Computed values

B5N4P (space group R3m, rhombohedral), -1.5% biaxial strain in the (0001) plane by DFT-PBE → unit-cell edge length a 2.641 angstrom, lattice constant c 34.01 angstrom, density 3.421 g/cm³, mean distance to the closest neighbouring atom 1.595 angstrom, shortest N–X distance (X in the first shell) 1.543 angstrom, distance from N to its farthest first-shell neighbor 1.610 angstrom
spinel Mg2VO4, spins ferromagnetic by PBEsol+U → DOS spin polarization near EF 100 %, maximum atom-resolved spin moment 1.181 μ_B